{"formula": "Nb8Sn3C6", "sg": "P-6m2", "xc": "r2SCAN+rVV10", "magnetic moment [μ_B/atom]": 0.00}
{"formula": "Ba2Y2O5", "sg": "Ima2", "xc": "r2SCAN", "magnetic moment [μ_B/atom]": 0.00}
{"formula": "Sc6Zr2Ta2C9", "sg": "P-1", "xc": "r2SCAN", "magnetic moment [μ_B/atom]": 0.05}
{"formula": "RbSb", "sg": "P21/c", "xc": "r2SCAN+rVV10", "magnetic moment [μ_B/atom]": 0.00}
{"formula": "Ta4SnB4", "sg": "Immm", "xc": "r2SCAN", "magnetic moment [μ_B/atom]": 0.00}
{"formula": "Sc2GeTe4", "sg": "R-3m", "xc": "r2SCAN+rVV10", "magnetic moment [μ_B/atom]": 0.00}
{"formula": "La2Pd3Hg5", "sg": "Ibam", "xc": "r2SCAN", "magnetic moment [μ_B/atom]": 0.00}
{"formula": "Lu2N", "sg": "P63/mmc", "xc": "r2SCAN", "remark": "the magnetic order is undecided", "magnetic moment [μ_B/atom]": 0.04}
{"formula": "VSi4", "sg": "C222", "xc": "r2SCAN", "magnetic moment [μ_B/atom]": 0.00}
{"formula": "Ba3Sr2Sc4NbO13", "sg": "P4/mmm", "xc": "r2SCAN", "remark": "the magnetic order is undecided", "magnetic moment [μ_B/atom]": 0.04}
{"formula": "BaHf2TiN4", "sg": "R-3m", "xc": "r2SCAN", "magnetic moment [μ_B/atom]": 0.04}
{"formula": "Hf3Ta6Ge2C7", "sg": "P3m1", "xc": "r2SCAN+rVV10", "magnetic moment [μ_B/atom]": 0.00}